* CaPtPdGe2 (I-4m2): HSE06 calculated energy band gap 0.0 eV
* Ca6HfS8 (Fm-3m, no. 225): r2SCAN E_form -2.3 eV per atom
* Ag2Te3 (Immm, no. 71): r2SCAN E_form 0.0 eV per atom
* YGa3B4O12 (R32), at 16 GPa: GW (G₀W₀@r²SCAN) calculated minimum direct energy gap 8.094 eV
* Mo3Au5 (Pmm2, no. 25): PET-OMat-S (machine-learned potential) E_form 0.2 eV per atom
* C8H6IN (P-1, no. 2): PET-OMAD-S+D3(BJ) (machine-learned potential) E_form 0.1 eV per atom
* BaSrTi2Sn4O12 (I4mm), +2% biaxial strain in the (001) plane: evGW0@r²SCAN calculated energy band gap 3.4 eV
* PtSn (Pm-3m, no. 221): LDA (remark: doubtful: it includes the strain energy of another functional's geometry) energy relative to the P63/mmc phase 380.3 meV atom⁻¹